Q: What does LAK on r2SCAN geometries give for an In atom (bonded to 4 O and 1 H; to 5 O without the defect; 2.02 Å from the defect) at an O vacancy holding two H (charge +2; as one H on metal and a hydroxyl; the missing O was bonded to 2 In and 2 Zn; nearest metals In at 2.1 Å, In at 2.1 Å, Zn at 2.2 Å, Zn at 2.5 Å and Ga at 3.4 Å) in non-crystalline InGaZnO₄ formed by cooling at 3 kelvin per picosecond (remark: such values missed their lab check, which had only other elements; a learned potential made the glass)?
A: The quadrupole coupling constant C_Q of ¹¹⁵In is -259 MHz.

Q: What does r²SCAN give for an In atom (bonded to 4 O at 2.04 to 2.10 Å) in amorphous InGaZnO_x (In/Ga/Zn molar ratio 2/1/3) (quenched, defect-free, sample ID 3) (remark: such values missed their lab check, which had only other elements; a learned potential made the glass)?
A: The quadrupole coupling constant C_Q of ¹¹⁵In is -153 MHz and the ηQ is 0.75.

Q: What does r²SCAN give for an In atom (bonded to 4 O; 3.88 Å from the defect) at interstitial H (charge +1; as a hydroxyl; nearest metals Ga at 2.5 Å, In at 2.6 Å, In at 2.9 Å, In at 3.0 Å and In at 3.1 Å) in non-crystalline In-Ga oxide of metal composition In:Ga = 3:1 (remark: such values missed their lab check, which had only other elements; a learned potential made the glass)?
A: The quadrupole coupling constant C_Q of ¹¹⁵In is -248 MHz and the ηQ is 0.22.

Q: What does r²SCAN give for an In atom (bonded to 5 O; 2.28 Å from the defect) at an O vacancy (charge 0; the missing O was bonded to 2 In, 1 Ga and 1 Zn; nearest metals Zn at 1.4 Å, In at 1.8 Å, In at 2.3 Å, Ga at 2.7 Å and Ga at 3.8 Å) in amorphous InGaZnO_x (In/Ga/Zn molar ratio 2/3/1) (remark: such values missed their lab check, which had only other elements; a learned potential made the glass)?
A: The quadrupole coupling constant C_Q of ¹¹⁵In is 208 MHz and the ηQ is 0.77.

Task: estimate the HSE06 on r2SCAN geometries result for an In atom (bonded to 6 O at 2.10 to 2.34 Å) in amorphous InGaZnO_x (In/Ga/Zn molar ratio 3/1/1) (quenched, defect-free, sample ID 6) (remark: such values missed their lab check, which had only other elements; a learned potential made the glass).
Answer: quadrupole coupling constant C_Q of ¹¹⁵In 184 MHz

Task: estimate the HSE06 on r2SCAN geometries result for an In atom (bonded to 6 O at 2.07 to 2.51 Å) in amorphous InGaZnO_x (In/Ga/Zn molar ratio 3/2/1) (quenched, defect-free, sample ID 4) (remark: such values missed their lab check, which had only other elements; a learned potential made the glass).
Answer: quadrupole coupling constant C_Q of ¹¹⁵In -340 MHz

Task: estimate the r²SCAN result for an In atom (bonded to 5 O; 3.69 Å from the defect) at interstitial H (charge -1; as a hydroxyl; nearest metals In at 2.4 Å, In at 2.6 Å, Zn at 2.7 Å, Zn at 2.7 Å and In at 2.8 Å) in non-crystalline In-Zn oxide of metal composition In:Zn = 2:1 (remark: such values missed their lab check, which had only other elements; a learned potential made the glass; it may ionize in a larger cell; metals trap two of the electrons, and in HSE06 such forms are almost never as stable as charge +1).
Answer: quadrupole coupling constant C_Q of ¹¹⁵In -156 MHz and ηQ 0.32

Q: What does r²SCAN give for an In atom (with a share of the trapped electrons; neighbours O at 2.07, 2.10, 2.17 and 2.27 Å; nearest metal In at 2.78 Å; 2.5 Å from the defect) at interstitial H (charge -1; as a hydroxyl; nearest metals In at 2.5 Å, In at 2.6 Å, In at 2.7 Å, In at 2.9 Å and In at 3.0 Å) in amorphous form of In₂O₃ (remark: such values missed their lab check, which had only other elements; a learned potential made the glass; it may ionize in a larger cell; metals trap two of the electrons, and in HSE06 such forms are almost never as stable as charge +1)?
A: The quadrupole coupling constant C_Q of ¹¹⁵In is 149 MHz and the ηQ is 0.68.